HSE06 hybrid DFT run on InBiSe2 (R-3m, no. 166), (10-10) surface, 11.0 Å thick layer (remark: doubtful: it includes the strain energy of another functional's geometry) finished: surface energy per unit area = 0.25 J m-2
r2SCAN meta-GGA run on Cd5S4Se (I-4, no. 82), (100) surface, 18.6 Å thick layer finished: surface energy per unit area = 0.79 J m-2
r2SCAN meta-GGA run on Mg2Ga (P31c, no. 159), substitutional Cd impurity at the Ga site (Cd_Ga) (site 1 of 2), 1 of 18 replaced finished: mean density of states in a window of roughly ±0.4 eV centred on E_F = 0.317 states/eV per atom
DFT-LDA run on NaBeP (P-6m2, no. 187), substitutional Al impurity at the Be site (Al_Be), 8.33% Al substitution finished: calculated largest eigenvalue gap in the neighborhood of the Fermi level = 0.482 eV, calculated HOMO-LUMO gap = 0.000 eV
GGA-PBEsol run on MoNiCu (P-6m2, no. 187) finished: elastic stiffness c13 = 124.2 GPa, elastic stiffness c33 = 498.5 GPa, elastic stiffness c44 = 77.84 GPa, Poisson's ratio (Voigt–Reuss–Hill average) = 0.301, aggregate compressional wave velocity V_P = 6.249 km/s, transverse acoustic velocity v_T in polycrystalline form = 3.336 km/s
DFT-LDA run on Pb2CdSe3 (P-3m1, no. 164) finished: calculated energy band gap = 0.35 eV
DFT-LDA run on PbSi5Ge6 (P3m1, no. 156) finished: mean density of states in a window of roughly ±0.4 eV centred on E_F = 0.170 states/eV per atom
HSE06 hybrid DFT run on Rb5AgSb2 (R-3m, no. 166), neutral Rb antisite on the Ag site (Rb_Ag), cell size N_atoms = 32 finished: calculated HOMO-LUMO gap = 0.967 eV
MS-B86bl run on Au5Ag4Ge (P4/mmm, no. 123), (101) surface, 5.7 Å thick layer finished: mean density of states in a window of roughly ±0.2 eV centred on E_F = 0.273 states/eV per atom
r2SCAN meta-GGA run on K4AuCuAs2 (C2/m), Mg substituting for Au, 1 in 4 (remark: doubtful) finished: total spin magnetic moment of the cell = 0.500 μB, maximum local spin moment = 0.043 μB
GGA-PBEsol run on YMnRuC2 (I-4m2), Co substituting for Ru, 1 in 5 (remark: doubtful) finished: total spin magnetic moment of the cell = 3.388 μB
PET-MAD-S 1.6 (machine-learned potential) run on Hf3Zr5N8 (R-3m), C substituting for N (next to 3 Hf and 3 Zr), 1 in 16 finished: substitution energy = 1.24 eV
HSE06 hybrid DFT run on YbCr4Al8 (I4/mmm, no. 139) finished: mean density of states in a window of roughly ±0.4 eV centred on E_F = 0.466 states/eV per atom
GGA-PBEsol run on barium hafnium sulfide (R-3c, no. 167) finished: formation energy = -1.91 eV atom⁻¹
HISS run on dipotassium hexafluoronickelate (Fm-3m, no. 225), (110) surface, 8.6 Å thick layer finished: calculated energy band gap = 5.28 eV
MEAM (force field) run on MnCo2 (Cmcm, no. 63), (010) surface, 6.3 Å thick layer finished: surface energy per unit area = 1.73 J m-2
CAM-B3LYP run on CsHg2TlSe4 (I222, no. 23) finished: threshold energy for strong absorption (10 per micrometer) = 5.121 eV, optical reflectivity at a wavelength of 589 nm = 13.34 %, RI at 589 nm = 2.151, absorption index k at 589 nm = 0.000, RI at 193 nm = 2.725, absorption index k at 193 nm = 1.380
HISS run on In7GaSe5S3 (Pm), sheet, 2 layers (remark: doubtful) finished: conduction band minimum below the vacuum level = 4.14 eV
PET-OMat-S (machine-learned potential) run on Ta8Pt (I4/mmm, no. 139), (100) surface, 4.8 Å thick layer finished: surface energy per unit area = 2.87 J m-2
HSE06 hybrid DFT run on Rh8Cu (I4/mmm, no. 139) finished: mean density of states in a window of roughly ±0.2 eV centred on E_F = 1.090 states/eV per atom
r2SCAN meta-GGA run on Ti3AuAl2 (P4/mmm, no. 123), (110) surface, 4.0 Å thick layer finished: ⟨d_NN⟩ = 2.746 Å, film thickness t from the outermost nuclear positions = 1.923 Å, shortest nearest-neighbor distance = 2.729 Å
WC run on SrLaY2Co (P4/mmm, no. 123), neutral Y antisite on the Sr site (Y_Sr), relative to the pure elements, supercell of 30 atoms (remark: doubtful: it includes the strain energy of another functional's geometry) finished: energy of formation = 0.36 eV
DD-r2SCANH run on MgSn2O3 (Pmmn), neutral Mg interstitial, 24-atom cell finished: calculated largest eigenvalue gap in the neighborhood of the Fermi level = 1.728 eV, calculated HOMO-LUMO gap = 1.728 eV
GGA-PBEsol run on Ti4Ru (R-3m, no. 166) finished: volume = 15.5 Å³ per atom
vdW-DF2 run on Sr4HgPb2 (R-3m, no. 166) finished: calculated E_g^dir = 0.360 eV
r2SCAN meta-GGA run on Hg3Zn5Te8 (Cm, no. 8), neutral vacancy on the Zn sublattice (V_Zn) (site 1 of 4), cell size N_atoms = 32 finished: mean radial displacement of the defect's first coordination shell (positive outward) = -0.113 Å, maximum displacement of a host atom from its unrelaxed position = 0.221 Å
vdW-DF3-opt1 run on BaMo3Se3 (P63/m, no. 176), (0001) surface, 11.2 Å thick layer (remark: doubtful: it includes the strain energy of another functional's geometry) finished: surface energy per unit area = 1.04 J m-2
optB88-vdW run on Sr2Ag2ZrS5 (C2/m), (010) surface, 3.9 Å film finished: conduction band minimum below the vacuum level = 3.54 eV
r2SCAN meta-GGA run on PbSn4Te5 (I4/m, no. 87) finished: volume = 32.9 Å³ per atom
GGA-PBEsol run on Au5Zn4Ge (P4/mmm, no. 123), (101) surface, 6.3 Å thick layer finished: surface energy per unit area = 0.94 J m-2
DFT-LDA run on Ir2PtCuAl8 (P422, no. 89), neutral vacancy on the Ir sublattice (V_Ir) (next to 8 Al and 2 Cu), relative to the pure elements, supercell of 24 atoms (remark: doubtful: it includes the strain energy of another functional's geometry) finished: energy of formation = 2.84 eV
r2SCAN meta-GGA run on Co3AlSi5 (P-1), neutral Al vacancy, 36-atom cell finished: maximum displacement of a host atom from its unrelaxed position = 0.253 Å